Calculated properties

According to DFT (LDA), a 2D sheet of rhombohedral boron nitride (thickness of 3 layers) has a mean electron mass of 0.49 electron masses.
At the rev-vdW-DF2 level, C2FeN2Te2 in C2/m, No. 12 (remark: doubtful) shows a mean electron mass of 0.56 electron masses.
According to PBE+D3, a sheet of BiBr3 in P-31m (1 layer) has a mean electron mass of 0.52 electron masses.
According to DFT-PBE, Hf2O16Si4SnZr in Immm, No. 71 has a mean electron mass of 0.62 electron masses.
At the DFT (LDA) level, InSbSe3 in R3m, No. 160 (remark: doubtful: the gap is so narrow that the bands may be inverted) shows a mean electron mass of 0.22 electron masses.
At the revPBE+D3(BJ) level, I8MgPb3 in P2/m, No. 10 shows a mean electron mass of 0.40 electron masses.
At the MS2 level, Cu2InO4Sc in C2/m, No. 12 shows a mean electron mass of 0.53 electron masses.
At the DFT-r2SCAN level, In3PAs2 in I-4m2 shows a mean electron mass of 0.03 electron masses.
At the DFT-PBE level, GaAl2SbAs2 in F222 shows a mean electron mass of 0.06 electron masses.
At the optB88-vdW level, a sheet of InGaSe2 in R3m (1 layer) shows a mean electron mass of 0.16 electron masses.
According to GLLB-SC, Cd2HgF6 in Immm has a mean electron mass of 0.48 electron masses.
At the DFT-r2SCAN level, BaHfO6SnSr in P2/m, No. 10 shows a mean electron mass of 0.37 electron masses.
According to DFT-PBEsol, AlGa6InN8 in Cm, No. 8 has a mean electron mass of 0.17 electron masses.
At the DFT-PBEsol level, Al5Ga2InN8 in Cm, No. 8 shows a mean electron mass of 0.24 electron masses.
According to DFT-PBE, Al4GaInN6 in R3, No. 146 has a mean electron mass of 0.24 electron masses.
According to DFT-PBE, Bi2O8SbTa in Immm, No. 71 (remark: doubtful: the gap is so narrow that the bands may be inverted) has a mean electron mass of 0.38 electron masses.
At the DFT-PBE level, CrO3Sb in R32, No. 155 (remark: doubtful: the gap is so narrow that the bands may be inverted) shows a mean electron mass of 1.29 electron masses.
According to GFN1-xTB (tight binding), HfSSe7Zr3 in C2, No. 5 (remark: doubtful) has a mean electron mass of 1.63 electron masses.
At the PBE+D3 level, a 2D sheet of SSeSn in Cm, No. 8 (thickness of 2 layers) (remark: doubtful) shows a mean electron mass of 0.33 electron masses.
At the BLYP+D3 level, CsRbMg2Br3I3 in P-6m2 shows a mean electron mass of 0.29 electron masses.
At the DFT-r2SCAN level, Al4As2GaIn5Sb8 in C2, No. 5 shows a mean electron mass of 0.05 electron masses.
According to PBE+U, Co2InLi3O6 in C2/m, No. 12 has a mean electron mass of 1.91 electron masses.
At the DFT-PBE level, Br2CsO2Rb5 in I4/mmm, No. 139 shows a mean electron mass of 0.31 electron masses.
According to DFT (LDA), B2NP in R3m, No. 160 has a mean electron mass of 0.40 electron masses.
At the DFT (LDA) level, AlLu3O6 in R-3, No. 148 shows a mean electron mass of 0.41 electron masses.
At the DFT-PBEsol level, ordered AlAs0.25P0.75 in Cm, No. 8 (remark: doubtful) shows a mean electron mass of 0.32 electron masses.
According to DFT-PBE, C2Li4OS5 in P1, No. 1 (remark: doubtful) has a mean electron mass of 3.08 electron masses.
According to DFT (LDA), a 2D sheet of Mo4S3SeTe4 has a mean electron mass of 0.78 electron masses.
According to DFT-PBEsol, Al3As6BGa2 in P31m, No. 157 has a mean electron mass of 0.08 electron masses.
According to LDA (VWN), a sheet of 2H-MoTe2 in P63/mmc (2 layers) has a mean electron mass of 0.54 electron masses.
In experiments on SiO2 (amorphous), the electron mass is 0.5 m_e (film, tunnelling effective mass, thermally grown thin oxide, Fowler-Nordheim tunnelling). According to MS2, α-quartz SiO2 in P3221 has a mean electron mass of 0.49 electron masses.
According to DFT-PBEsol, CuKS2 in Cmcm, No. 63 has a mean electron mass of 0.64 electron masses.